Ca2HfO4 (calcium hafnium oxide) in Pbam, orthorhombic by r2SCAN meta-GGA => ΔH_f -3.5 eV/atom
Na6VO4(O2)2 in P21/m, monoclinic by HSE06 hybrid DFT => ΔH_f -1.6 eV/atom
IrSi2 in Fm-3m by DFT (PBEsol) => ΔH_f -0.6 eV/atom
LuPt7 in Fm-3m by r2SCAN meta-GGA => ΔH_f -0.5 eV/atom
KSc3Zr2Os2Ir2Au2 in P4/mmm, tetragonal by DFT (PBEsol) => ΔH_f -0.6 eV/atom
Ba7B30 (barium boride) in P4/mmm, tetragonal by r2SCAN meta-GGA => ΔH_f -0.4 eV/atom
LiAlSi2As4 in Pmn21, orthorhombic by r2SCAN meta-GGA => ΔH_f -0.3 eV/atom
FrAl2SbTe2 in P-4m2, tetragonal by r2SCAN+D4 => ΔH_f -0.7 eV/atom
Na6MgScAl3SnO12 in C2, monoclinic by r2SCAN meta-GGA => ΔH_f -2.6 eV/atom
Sc11Ti8Sb8Te3 in I4/mmm, tetragonal by DFT (PBEsol) => ΔH_f -0.9 eV/atom
Ta3WOs5Ir3Zn4 in R3m, rhombohedral by r2SCAN meta-GGA => ΔH_f -0.3 eV/atom
ZrNiGa23Al8Sb32 in Cm, monoclinic by r2SCAN+rVV10 => ΔH_f -0.2 eV/atom